DFT results

Sc2MgAl5 [Amm2, No. 38] was studied in r2SCAN, where its Sc 3d projected DOS at the Fermi level (states/eV per Sc atom) equals 0.57 and its Al 3p projected DOS at the Fermi level (states/eV per Al atom) equals 0.20.
Within r2SCAN, TaV14W [Cmmm] is found to have a Ta 5d projected DOS at the Fermi level (states/eV per Ta atom) of 0.70, a V 3d projected DOS at the Fermi level (states/eV per V atom) of 1.16 and a W 5d projected DOS at the Fermi level (states/eV per W atom) of 0.48.
La2Pt3Si [Pmm2, No. 25] was studied in r2SCAN, where its La 5d projected DOS at the Fermi level (states/eV per La atom) equals 0.56, its La 4f projected DOS at the Fermi level (states/eV per La atom) equals 0.081, its Pt 5d projected DOS at the Fermi level (states/eV per Pt atom) equals 0.23 and its Si 3p projected DOS at the Fermi level (states/eV per Si atom) equals 0.71.
Within r2SCAN, Ba8NiAgAu2 [P2/m] is found to have a Ba 5d projected DOS at the Fermi level (states/eV per Ba atom) of 0.76, a Ni 3d projected DOS at the Fermi level (states/eV per Ni atom) of 0.14, an Ag 4d projected DOS at the Fermi level (states/eV per Ag atom) of 0.014 and an Au 5d projected DOS at the Fermi level (states/eV per Au atom) of 0.023.
Within r2SCAN, CaRhAl4Si2 [P4/mmm] is found to have a Ca 3d projected DOS at the Fermi level (states/eV per Ca atom) of 0.13, a Rh 4d projected DOS at the Fermi level (states/eV per Rh atom) of 0.096, an Al 3p projected DOS at the Fermi level (states/eV per Al atom) of 0.16 and a Si 3p projected DOS at the Fermi level (states/eV per Si atom) of 0.11.
Within r2SCAN, Ti4Co2Zn5 [P2/m] is found to have a Ti 3d projected DOS at the Fermi level (states/eV per Ti atom) of 0.99, a Co 3d projected DOS at the Fermi level (states/eV per Co atom) of 0.37 and a Zn 3d projected DOS at the Fermi level (states/eV per Zn atom) of 0.014.
Pu2Pt [Pnma, No. 62] was studied in r2SCAN, where its Pu 6d projected DOS at the Fermi level (states/eV per Pu atom) equals 0.48, its Pu 5f projected DOS at the Fermi level (states/eV per Pu atom) equals 1.54 and its Pt 5d projected DOS at the Fermi level (states/eV per Pt atom) equals 0.15.
Within r2SCAN, VCrPd14 [P4/mmm, No. 123] is found to have a V 3d projected DOS at the Fermi level (states/eV per V atom) of 1.88, a Cr 3d projected DOS at the Fermi level (states/eV per Cr atom) of 1.48 and a Pd 4d projected DOS at the Fermi level (states/eV per Pd atom) of 1.07.
Pt4Cu15Au [P4/mmm, No. 123] was studied in r2SCAN, where its Pt 5d projected DOS at the Fermi level (states/eV per Pt atom) equals 0.23, its Cu 3d projected DOS at the Fermi level (states/eV per Cu atom) equals 0.14 and its Au 5d projected DOS at the Fermi level (states/eV per Au atom) equals 0.049.
InGa2Te4 [I-42m, No. 121] was studied in r2SCAN+rVV10, where its In 5s projected DOS at the Fermi level (states/eV per In atom) equals 0.034, its In 5p projected DOS at the Fermi level (states/eV per In atom) equals 0.076, its Ga 4s projected DOS at the Fermi level (states/eV per Ga atom) equals 0.36, its Ga 4p projected DOS at the Fermi level (states/eV per Ga atom) equals 0.17, its Te 5s projected DOS at the Fermi level (states/eV per Te atom) equals 0.034 and its Te 5p projected DOS at the Fermi level (states/eV per Te atom) equals 0.25.
Within r2SCAN+U, AgCu3Mn4O12 [Im-3, No. 204] is found to have an Ag 4d projected DOS at the Fermi level (states/eV per Ag atom) of 2.09, a Cu 3d projected DOS at the Fermi level (states/eV per Cu atom) of 0.17, a Mn 3d projected DOS at the Fermi level (states/eV per Mn atom) of 0.14 and an O 2p projected DOS at the Fermi level (states/eV per O atom) of 0.48.
Within r2SCAN, Ca3Mg2Ag4 [C2/m] is found to have a Ca 3d projected DOS at the Fermi level (states/eV per Ca atom) of 0.53 and an Ag 4d projected DOS at the Fermi level (states/eV per Ag atom) of 0.028.
Within r2SCAN, ScPdCuAl [F-43m, No. 216] is found to have a Sc 3d projected DOS at the Fermi level (states/eV per Sc atom) of 0.81, a Pd 4d projected DOS at the Fermi level (states/eV per Pd atom) of 0.24, a Cu 3d projected DOS at the Fermi level (states/eV per Cu atom) of 0.15 and an Al 3p projected DOS at the Fermi level (states/eV per Al atom) of 0.49.
InSnSe [P-3m1, No. 164] was studied in r2SCAN+rVV10, where its In 5s projected DOS at the Fermi level (states/eV per In atom) equals 0.022, its In 5p projected DOS at the Fermi level (states/eV per In atom) equals 0.009, its Sn 5s projected DOS at the Fermi level (states/eV per Sn atom) equals 0.001, its Sn 5p projected DOS at the Fermi level (states/eV per Sn atom) equals 0.14 and its Se 4p projected DOS at the Fermi level (states/eV per Se atom) equals 0.022.
Within r2SCAN, ScZrInAl [P4mm, No. 99] is found to have a Sc 3d projected DOS at the Fermi level (states/eV per Sc atom) of 1.08, a Zr 4d projected DOS at the Fermi level (states/eV per Zr atom) of 1.06, an In 5s projected DOS at the Fermi level (states/eV per In atom) of 0.013, an In 5p projected DOS at the Fermi level (states/eV per In atom) of 0.26 and an Al 3p projected DOS at the Fermi level (states/eV per Al atom) of 0.20.
V4Mo3Pd [P4/mmm, No. 123] was studied in r2SCAN, where its V 3d projected DOS at the Fermi level (states/eV per V atom) equals 0.81, its Mo 4d projected DOS at the Fermi level (states/eV per Mo atom) equals 0.41 and its Pd 4d projected DOS at the Fermi level (states/eV per Pd atom) equals 0.36.